DFT results

Crystal & Space group & Method & Remark & Result \\
\hline
ordered LiZnAs₀.₇₅P₀.₂₅ & P-43m & RPBE & - & reciprocal of the direction-averaged inverse hole effective mass 0.132 m₀; E_mix (ref. LiZnP and LiZnAs, both F-43m) 3.768 meV atom⁻¹ \\
ordered In₂.₅Al₀.₅NSb₂ & Pm & PBE & - & E_form 0.13 eV per atom \\
Pb₂SbAs₃O₁₂ & P312 & LDA & doubtful: it includes the strain energy of another functional's geometry & E_mix (ref. PbAs₂O₆ and PbSb₂O₆, both P-31m) 18.17 meV atom⁻¹ \\
Mg₃Cd₃SeTe₅ & P3m1 & PBE & - & second-order elastic constant C13 23.87 GPa; second-order elastic constant C33 59.97 GPa; second-order elastic constant C44 11.16 GPa \\